DFT results

According to LDA, C50H56F4N4S2 (space group P-1, triclinic) (remark: doubtful) has a hole conductivity effective mass (directional harmonic mean) of 4.246 m0. According to r²SCAN, Ga2 Hg3 O6 (space group R-3c, rhombohedral) (fixed Sr3Ga2O6 cell) has a hole conductivity effective mass (directional harmonic mean) of 2.172 m0. At the LDA level, F6 Li1 Ti1 Tl1 (space group P312, trigonal) shows a hole conductivity effective mass (directional harmonic mean) of 1.154 m0. According to r²SCAN+D3(BJ), C2H2BClF3N (space group P-1, triclinic) (at 1 GPa) (remark: doubtful: two programs disagree under rVV10) has a hole conductivity effective mass (directional harmonic mean) of 4.370 m0. According to rev-vdW-DF2, Pb4 S1 Se2 Te1 (space group C2/m, monoclinic) (biaxially strained by +1.5% in the (001) plane) (remark: doubtful) has a hole conductivity effective mass (directional harmonic mean) of 0.128 m0. At the r²SCAN level, Cr1 F6 Rh1 (space group P-31c, trigonal) shows a hole conductivity effective mass (directional harmonic mean) of 4.458 m0 and a maximum atom-resolved spin moment of 2.838 μB. At the WC level, PbH3BrClF (space group Pnma) (at 2 GPa) shows a hole conductivity effective mass (directional harmonic mean) of 2.242 m0. According to r²SCAN+D3(BJ), C16H28N2S2Zn (space group C2, monoclinic) has a hole conductivity effective mass (directional harmonic mean) of 2.295 m0. At the LDA level, C16H10CdN4O2 (space group P-1, triclinic) shows a hole conductivity effective mass (directional harmonic mean) of 2.510 m0. According to r²SCAN, La1 Lu1 Mg1 O4 (space group Aem2, orthorhombic) (at 4 GPa) (remark: doubtful) has a hole conductivity effective mass (directional harmonic mean) of 1.825 m0. At the PBEsol level, ordered Mg0.5Cd0.5S (space group P-4m2, tetragonal) shows a hole conductivity effective mass (directional harmonic mean) of 0.522 m0, a Voigt–Reuss–Hill shear modulus of 17.64 GPa, a polycrystalline Young's modulus (Hill) of 48.19 GPa, a C11 of 90.07 GPa and a C12 of 37.62 GPa. At the BLYP level, ordered AlAs0.25Sb0.75 (space group R3m, rhombohedral) shows a hole conductivity effective mass (directional harmonic mean) of 0.146 m0. At the LDA level, r-BN (space group R3m, rhombohedral) (at 6 GPa) (remark: doubtful) shows a hole conductivity effective mass (directional harmonic mean) of 0.864 m0. At the HISS level, C4H6N4O3S2 (space group P-1) (remark: doubtful) shows a hole conductivity effective mass (directional harmonic mean) of 7.935 m0. At the LDA level, Na2FeC5N6H4O3 (space group Pnnm, orthorhombic) (remark: doubtful) shows a hole conductivity effective mass (directional harmonic mean) of 5.309 m0. According to LDA, O6 Pb2 Sc1 Ta1 (space group I4/m, tetragonal) has a hole conductivity effective mass (directional harmonic mean) of 0.739 m0.